Simulation summary

Q: What does r²SCAN give for self-trapped holes (a peroxide at charge +2) in amorphous InGaZnO4 of low density (5.53 g/cm³) (charge +2, as a peroxide ion, with O bonded to In at 2.18 Å, In at 2.23 Å, and O bonded to In at 2.08 Å, In at 2.52 Å) (remark: a learned potential made the glass; the holes would rather be in the valence band)?
A: The O–O bond length is 1.517 angstrom, the highest harmonic wavenumber of the defect with the host atoms frozen is 837 cm⁻¹ and the mean QTAIM charge of those O atoms is -0.69 e.

Q: What does ωB97M-V//ωB97X-D3(BJ) give for anion dissociation (MoOF3⁻ → MoF3⁻ + O, gas phase) (remark: not checked against measurements; a ground state's spin is unsure)?
A: The energy change on dissociation at 0 K is 6.99 eV.

Q: What does LAK ΔSCF on r2SCAN geometries give for a Ga atom (neighbours O at 1.81, 1.84 and 1.84 Å; H at 1.65 Å; nearest metal Zn at 3.12 Å; 1.65 Å from the defect) at an O vacancy holding one H (charge -1; as H on metal; the missing O was bonded to 1 In, 1 Ga and 1 Zn; nearest metals Ga at 1.8 Å, Zn at 2.0 Å, In at 2.5 Å, Zn at 3.0 Å and Zn at 3.3 Å) in amorphous phase of In-Ga-Zn-O with 2:1:2 cation stoichiometry (remark: not checked against measurements; a learned potential made the glass; it may ionize in a larger cell; metals trap two of the electrons, and in HSE06 such forms are almost never as stable as charge +1; includes a lasting rearrangement of the glass; without the cell's charged background, about 0.2 eV higher per unit of positive charge)?
A: The Ga 2p binding energy relative to the average for gallium in the defect-free film is 0.08 eV.

Task: estimate the r2SCAN+rVV10//rev-vdW-DF2 result for *AlHI2 → *AlI2 + *H over Mo(110) (remark: the same calculation in rev-vdW-DF2 missed its lab check; no saddle, as the path falls straight to the products; a reactant or product has no intact minimum; further bonds break past the saddle).
Answer: apparent activation energy along the proposed path, relative to the reactant in the gas phase -4.40 eV

Q: What does HSE06 on r2SCAN+rVV10 geometries give for a free-standing (112) slab of tetragonal (P42/nmc) Hf0.5Zr0.5O2 with 3 cation layers (indices w.r.t. 3.6×3.6×5.2 Å cell, alt. Hf/Zr planes, clean, symmetry locked) (remark: not checked against measurements; keeps its phase only while its symmetry is held; the k-mesh can miss a band edge)?
A: The ionisation potential averaged over the two faces is 6.65 eV, the electron affinity χ (two-surface average) is 1.76 eV and the theoretical Eg (counting any surface states) is 4.89 eV.

Task: estimate the RPBE//rev-vdW-DF2 result for the reaction (Cp)* → cyclo[CCHCHCHCH]* + H* on Rh(111) precovered with 9.9 O per nm² (slab area 1.01 × 10⁻¹⁴ cm² per cell) (remark: the layer rearranges into a higher form than its reference, and a lower one may exist; the search may have missed a lower arrangement of the layer).
Answer: activation energy (Ea) relative to the adsorbed reactant state 1.37 eV, reverse Ea relative to isolated adsorbed products 0.25 eV and change in apparent activation energy relative to the clean surface, both measured from the gas phase 1.93 eV

Q: What does r2SCAN+rVV10//rev-vdW-DF2 give for AlH2Cp adsorbed on Al-terminated γ-TiAl(110) (remark: the same calculation in rev-vdW-DF2 missed its lab check on binding energies; a bond is so stretched that an adsorbate may be little more than its pieces; some starts fell apart, so it may be short-lived; the slab's lower magnetic state isn't used)?
A: The ΔG of adsorption at 200 °C and a pressure of 10 Pa, harmonic adsorbate model is -1.10 eV, the ΔG of adsorption at 300 °C and a pressure of 10 Pa, harmonic adsorbate model is -0.83 eV and the ΔG of adsorption at 400 °C and a pressure of 10 Pa, harmonic adsorbate model is -0.56 eV.

Q: What does transition-state theory on r2SCAN+rVV10 give for the reaction Zn-O + H2O → Zn-OH + H-O of one molecule with one Zn-O bond in amorphous Zn2SiO4 (at one 2.07 Å bond picked as typical, with the attacked Zn bonded to 5 O, and the leaving O to 1 Si and 3 Zn at angles of 96°, 117° and 121° to the bond) (remark: not checked against measurements; a learned potential made the glass; other bonds change too; may be several orders of magnitude too high; the search is unsure in glasses with a metal; rough, as the saddle's unstable mode wasn't resolved; a higher saddle may lie on the way; no tunnelling or back reaction)?
A: The decadic logarithm of the rate coefficient in s⁻¹ for a molecule in the site neighbouring the bond at 25 °C is 3.1 and the log10 of the reaction rate per bond in s⁻¹ at 25 °C, in equilibrium with the gas at 1 bar is -15.2.